{"compound": "Ta(CH3)(NH2)Cl2 adsorbed on the N termination of epsilon-TaN(10-11)", "method": "rev-vdW-DF2", "remark": "some starts fell apart, so it may be short-lived", "minimum bond length from adsorbed-species tantalum to surface nitrogen [angstrom]": 2.04, "nearest-neighbour distance from adsorbate Ta to surface Ta [angstrom]": 2.89, "minimum bond length from adsorbed-species carbon to surface tantalum [angstrom]": 2.46, "minimum bond length from adsorbed-species hydrogen to surface tantalum [angstrom]": 2.11, "minimum bond length from adsorbed-species chlorine to surface tantalum [angstrom]": 2.68, "minimum bond length from adsorbed-species nitrogen to surface tantalum [angstrom]": 2.20}